Computed values

SevenNet-0 (machine-learned potential) predicts that MoRu5Si4 (P4/mmm, #123) (remark: without LO-TO splitting) has a highest optical phonon frequency at Γ of 336 1/cm. PBEsol predicts that LaRuCrSi2 (I-4m2, #119) has an elastic tensor component C13 of 94.57 GPa, an elastic tensor component C33 of 174.9 GPa, an elastic tensor component C44 of 76.71 GPa, a largest atomic spin magnetic moment of 2.122 μB, a VRH Poisson's ratio of 0.281 and a longitudinal sound velocity v_l (polycrystalline) of 5.638 km s⁻¹. HSE06 gives Cu2CdGeTe4 (Ama2, #40) a calculated band-gap energy of 0.4 eV. PBEsol predicts that ScMnGa (P4/nmm, #129) (remark: without LO-TO splitting) has a highest optical phonon frequency at Γ of 262 1/cm. LAK gives SrLaPSe (R3m) a hole effective mass (harmonic mean over directions) of 0.805 m₀. LDA predicts that Fe5PdNi6 (Cmmm, #65) has a density of states N(E) averaged over approximately E_F ± 0.4 eV of 0.936 states/eV per atom, a spin polarization near the Fermi level of -39.61 % and a largest atomic spin magnetic moment of 2.733 μB. PBEsol gives CeRhIn (P-62m, #189) (biaxial ε_∥ = +1.5%, (0001) plane) a density of states N(E) averaged over approximately E_F ± 0.2 eV of 1.541 states/eV per atom, a strain-induced change in total energy of 2.275 meV per atom and an average in-plane normal stress (+ tensile, − compressive) of 1.448 GPa. PBEsol+DMFT gives La2Co2ZnCd (P-3m1, #164) a largest lasting magnetic moment of any d shell in the paramagnetic regime of 0.549 μB, a largest instantaneous d-electron local moment of 1.492 μB and a quasi-particle mass in units of the bare band mass of 1.515. LDA gives GeBiSbTe4 (Cm, #8) (biaxial ε_∥ = -3.6%, (100) plane) a calculated band-gap energy of 0.0 eV. Experiment gives unstrained GeBiSbTe4 (trigonal, R-3m) a band gap of 0.2 eV. rev-vdW-DF2 predicts that ordered FeS0.25Te0.75 (P4mm, #99) (biaxial ε_∥ = +3%, (001) plane) has a density of states N(E) averaged over approximately E_F ± 0.2 eV of 0.785 states/eV per atom, a spin polarization near the Fermi level of 9.05 %, a largest atomic spin magnetic moment of 1.906 μB, a magneto-crystalline anisotropy energy per atom (positive values indicate an easy axis) of 0.066 meV per atom, a MAE per unit volume (positive for easy-axis anisotropy) of 0.509 MJ/m³ and an orbital part of the moment on the most strongly magnetic element of 0.046 μB. r²SCAN+rVV10 predicts that Sn2VS3Te3 (P3m1, #156) has a volume of 26 Å³ per atom. MACE-MPA-0 (machine-learned potential) predicts that Nb6FeSb2 (P-62m) (on the lattice of Zr6FeSb2) has a B_0 of 63 GPa. HSE06 gives Co6HfTaTiSi6 (Fmm2) (at 5 GPa) a calculated band-gap energy of 0.0 eV. SG4 gives CuLi2IrH6 (P-3m1, #164) a calculated band-gap energy of 0.8 eV. r²SCAN predicts that W3Mo4 (Fmm2, #42) (uniaxial [001] strain of +1.6%, laterally clamped) has a density of states N(E) averaged over approximately E_F ± 0.2 eV of 0.525 states/eV per atom, a strain-induced change in total energy of 5.479 meV per atom and a uniaxial stress (tension positive) of 7.095 GPa. HSE06 predicts that Sr4SnS5 (I4/m, #87) has a calculated band-gap energy of 2.3 eV.